r2SCAN + SOC gives Sr2SnSe3 (space group Immm) an intrinsic carrier concentration at 900 K of 1.8e+16 cm⁻³.

r2SCAN + SOC predicts that ScIrGe (space group Pnma) (remark: The undoped crystal's own electrons and holes change the coefficient by 10 μV/K or more up to 10²¹ per cm³ at 300 K, up to 10²¹ at 600 K and up to 10²¹ at 900 K, and the second set's often at heavier doping and lower temperature too. Those values, of which some even have their sign reversed, hang on the overlap, and on giving electrons and holes the same relaxation time. HSE06 gives these bands no gap) has an intrinsic carrier concentration at room temperature of 7.7e+20 cm⁻³, an intrinsic carrier concentration at 600 K of 8.7e+20 cm⁻³ and an intrinsic carrier concentration at 900 K of 1e+21 cm⁻³.

r2SCAN + SOC predicts that half-Heusler NbIrGe (space group F-43m) (remark: The undoped crystal's own electrons and holes change the coefficient by 10 μV/K or more up to 10¹⁹ per cm³ at 900 K, and the second set's often at heavier doping and lower temperature too. Those values hang on the gap, and on giving electrons and holes the same relaxation time. HSE06 gives these bands a gap of 1.27 eV) has an intrinsic carrier concentration at 600 K of 3.8e+16 cm⁻³ and an intrinsic carrier concentration at 900 K of 1.1e+18 cm⁻³.

r2SCAN + SOC gives Rh$_2$UO$_6$ (space group P4$_2$/mnm) (remark: The undoped crystal's own electrons and holes change the coefficient by 10 μV/K or more up to 10¹⁹ per cm³ at 600 K and up to 10²⁰ at 900 K, and the second set's often at heavier doping and lower temperature too. Those values hang on the gap, and on giving electrons and holes the same relaxation time. r2SCAN usually makes a gap too narrow. HSE06 gives these bands a gap of 1.95 eV) an intrinsic carrier concentration at room temperature of 4.8e+16 cm⁻³, an intrinsic carrier concentration at 600 K of 1.8e+19 cm⁻³ and an intrinsic carrier concentration at 900 K of 1.5e+20 cm⁻³.